compound; symmetry; system; theory; remark; result
monoclinic Sn2Pb5Se2Te5; Cm; gallium on the tin site (Ga_Sn) (next to 3 Se and 3 Te), 1 in 6; r2SCAN; -; "a-axis lattice constant 7.760 angstrom; unit-cell parameter b 4.496 angstrom; unit-cell parameter c 26.00 angstrom; mean dopant-site bond length (CN = 6) 3.086 angstrom; change in average atomic volume -0.920 %"
ZrMn3In6; Pm; -; PBEsol; -; E_form 0.11 eV/atom
kingstonite (Rh3S4); C2/m; -; HSE06; -; electronic density of states near the Fermi level (within about 0.4 eV) 0.162 states/eV per atom
trigonal In3Se2S; P3m1; neutral indium vacancy (V_In) (site 1 of 6), 36-atom cell, from the pure elements; SCAN+rVV10; doubtful: it includes the strain energy of another functional's geometry; E_form 3.17 eV
(1 0 0) tetragonal Au5Pd4 surface; I4/mmm; 12.8 Å film; HSE06; doubtful; electronic density of states near the Fermi level (within about 0.2 eV) 0.323 states/eV per atom
(0001) rhombohedral Ni2Fe2Mn surface; R-3m; 8.0 Å film; LDA; -; magnetic moment per atom 2.04 μB/atom
(1 1 0) tetragonal W3VTa2 surface; P4/mmm; 8.9 Å film; mBEEF; doubtful: it includes the strain energy of another functional's geometry; surface energy σ 2.97 J/m^2
(1 0 1) tetragonal Ga2Ca3O6 surface; I4/mmm; 11.1 Å film; r2SCAN; -; surface energy σ 0.87 J/m^2
(10-10) hexagonal Mo3ZrHf2N6 surface; P-62m; 13.2 Å film; N12; -; electron work function 3.76 eV
monoclinic Pb2CaBr6; C2/m; -; LDA; -; "direction-averaged hole mass m_h (harmonic mean) 1.427 m0; Hill shear modulus 9.83 GPa; Young's modulus (Voigt–Reuss–Hill average) 25.88 GPa; ν_H 0.317"
rhombohedral Ag3TeSe3Br; R3m; arsenic on the selenium site (As_Se), 1 in 12; LAK; -; "total spin moment m_s of the cell 1 Bohr magnetons; largest local spin magnetic moment μ_spin 0.304 Bohr magnetons"
hexagonal Hf5Ge3; P6_3/mcm; -; WC; -; electronic density of states near the Fermi level (within about 0.4 eV) 0.506 states/eV per atom
Eu5Pd2; C2/c; -; r2SCAN; -; calculated band-gap energy 0.00 eV
(1 1 0) tetragonal Ti2CO surface; I4_1/amd; 6.0 Å film; r2SCAN; -; electron work function 3.24 eV
(1 1 0) tetragonal Pt5Ti3 surface; P4/mmm; 9.3 Å film; HSE06; doubtful: it includes the strain energy of another functional's geometry; surface energy σ 1.69 J/m^2
(11-20) rhombohedral CuCs5Sb2 surface; R-3m; 12.7 Å film; HSE06; -; electron affinity 1.49 eV